formula; space group; system; method; remark; cleaving energy [J m⁻²]
ordered In0.5Ga0.5Se; #160; 2D slab, thickness of 2 layers; DFT-LDA; doubtful: it includes the strain energy of another functional's geometry; 0.17
ordered W0.5Mo0.5O3; #31; 2D slab, thickness of 2 layers; r2SCAN+rVV10; -; 0.45